Relaxed structures from a DFT study of cleavage through a sheet of S on Si sites in the (111) plane of CoSi2 (Fm-3m); fluorite-type structure, 2.05 S per nm² or 1 per 4 primitive cells of the plane, neutral cell, cut between atomic planes 1.53 Å apart, with Si outermost on both sides

They can include metastable forms, forms that only their symmetry keeps from distorting, and reference structures, such as a clean host or a free molecule. Many lattices were held, and may come from another functional. Learned potentials proposed many of the starting structures, and made any amorphous part.

A slab (16 Co, 1 S and 31 Si atoms), relaxed in r2SCAN with the first 16 atoms held:
48
Lattice="7.5133 0 0 3.7567 6.5068 0 0 0 23.2" pbc="T T F"
Co 3.757 2.168 10.084
Co 7.514 2.168 10.084
Co 5.635 5.422 10.084
Co 9.392 5.422 10.084
Si 0 -0.001 10.851
Si 3.757 -0.001 10.851
Si 1.879 3.253 10.851
Si 5.635 3.253 10.851
Si 3.757 2.168 12.385
Si 7.514 2.168 12.385
Si 5.635 5.422 12.385
Si 9.392 5.422 12.385
Co 0 -0.001 13.151
Co 3.757 -0.001 13.151
Co 1.879 3.253 13.151
Co 5.635 3.253 13.151
Si 0 -0.001 6.383
Si 3.757 0.002 6.379
Si 1.881 3.251 6.379
Si 5.633 3.251 6.379
Co 1.878 1.083 7.027
Co 5.636 1.083 7.027
Co 3.757 4.338 7.027
Co 7.514 4.337 7.029
Si 3.757 2.168 7.795
Si 7.514 2.169 7.786
Si 5.636 5.421 7.786
Si 9.391 5.421 7.786
Si 1.883 1.086 9.327
Si 5.631 1.086 9.327
Si 3.757 4.333 9.327
Si 7.514 4.337 9.326
Si 1.876 1.082 13.911
Si 5.639 1.082 13.911
Si 3.757 4.341 13.911
Si 7.514 4.337 13.898
Si 5.678 3.277 15.398
Si 9.349 3.277 15.398
Si 7.514 6.457 15.398
Si 0 -0.001 15.461
Co 1.941 1.12 16.225
Co 5.573 1.12 16.225
Co 3.757 4.265 16.225
Co 7.514 4.337 16.23
Si 7.514 2.153 16.823
Si 5.622 5.43 16.823
Si 9.406 5.43 16.823
S 3.757 2.168 16.959

A periodic cell of the crystal with a sheet of the guest (Co16Si31S), relaxed in r2SCAN with its height free:
{"group": "R3m", "cell": {"a": 7.513, "c": 36.779}, "sites": [["Co", "3a", 0, 0, 0.0416], ["Co", "3a", 0, 0, 0.2947], ["Co", "3a", 0, 0, 0.5415], ["Co", "3a", 0, 0, 0.7907], ["Co", "9b", 0.0001, 0.5, 0.7921], ["Co", "9b", 0.0102, 0.5051, 0.0406], ["Co", "9b", 0.167, 0.3339, 0.6245], ["Co", "9b", 0.1671, 0.3343, 0.8754], ["S", "3a", 0, 0, 0.3547], ["Si", "3a", 0, 0, 0.1051], ["Si", "3a", 0, 0, 0.2304], ["Si", "3a", 0, 0, 0.4792], ["Si", "3a", 0, 0, 0.6034], ["Si", "3a", 0, 0, 0.728], ["Si", "3a", 0, 0, 0.8541], ["Si", "3a", 0, 0, 0.9788], ["Si", "9b", 0.0002, 0.5001, 0.8546], ["Si", "9b", 0.0012, 0.5006, 0.1041], ["Si", "9b", 0.0014, 0.5007, 0.4794], ["Si", "9b", 0.0101, 0.505, 0.7306], ["Si", "9b", 0.1667, 0.3335, 0.562], ["Si", "9b", 0.1671, 0.3342, 0.6872], ["Si", "9b", 0.1674, 0.3349, 0.9379], ["Si", "9b", 0.172, 0.344, 0.3109]]}
